Computed values

ZnGa11 (P6/mmm)
functional: r²SCAN
volume-specific absorption cross-section σ_abs/V of a small sphere in H₂O (400–700 nm): 1.7 μm²/μm³
volume-specific absorption cross-section σ_abs/V of a small sphere in H₂O (700–1350 nm): 0.46 μm²/μm³